DFT results

## Zr10In3Sn3 (No. 189)
r2SCAN+rVV10 results
mean energy of a set of vacancies: 2.55 eV

## Ag2GaAlO4 (No. 7)
HSE06 hybrid DFT results
mass that the first step gives off as O2: 2.1 %

## Cu2GeTe3 (Imm2)
r2SCAN+rVV10 results
elongation of the equilibrium shape: 1.05
flatness of the equilibrium shape: 1.052
mean surface energy of the equilibrium shape: 0.49 J/m²
formation energy of a 5 nm particle: 0.005 eV per atom
sphericity of the equilibrium shape: 0.95

## Sr2CrWO6 (No. 12)
r2SCANh results
volume: 11.9 Å³ per atom

## Tc4FeGe3 (No. 162)
r2SCAN meta-GGA results
volume: 13.9 Å³ per atom

## MgCd7Te8 (No. 216), start: r²SCAN
GW (G₀W₀@r2SCAN) results
computed band gap: 1.99 eV

## Mn13Fe3(111) surface (No. 38)
r2SCAN meta-GGA results
surface energy: 1.77 J/m²

## Fe3Ir8(103) surface (No. 12)
r2SCAN meta-GGA results
surface energy: 2.81 J/m²

## La4Bi2Te(211) surface (No. 122)
r2SCAN meta-GGA results
surface energy: 0.81 J/m²

## cadmium orthoborate (Cd3(BO3)2) (No. 2), (110) surface plane
r2SCAN+rVV10 results
surface energy: 0.98 J/m²

## Sc15MoC8 (No. 156), Mo in dilute solid solution
r2SCAN meta-GGA results
heat of solution of the dopant: 0.70 eV
heat of solution of the dopant at saturation: 0.70 eV
change of volume by one atom of the dopant: -9.8 Å³
binding energy of the dopant with a vacancy: -0.57 eV

## full-Heusler Fe2MnGe(110) surface
r2SCAN meta-GGA results
work function: 4.43 eV

## PuPd8(301) surface (No. 139)
r2SCAN meta-GGA results
work function: 4.56 eV

## CaVO2 (R-3m), (10-14) surface, on: anion, u: V 0
r2SCAN+U with 0 eV on V results
adsorption energy of H on an anion: 1.42 eV

## NbTe5 (Cmcm)
r2SCAN+rVV10 results
shear modulus: 10 GPa
Young's modulus: 26 GPa

## gallium monophosphide (GaP), neutral vacancy on the Ga sublattice
r2SCAN meta-GGA results
change of the net moment by a vacancy: 1.96 μB